DFT results

According to PBEsol, diffusion of S along the Cu(111)–α-Al₂O₃(0001) coincidence boundary, Al₂O₃ being Al-terminated (matched at 13:4 surface cells, rotated by 13.9°, Al2O3 strained by -4.2% and -4.2%) (remark: the same calculation in r2SCAN missed its lab check; an idealized interface; metastable, as the host can rebuild around the defect; the cell's two interfaces act on each other across the thin layer) has an energy of the S interstitial or interstitialcy above the most stable state of S there of 0.73 eV.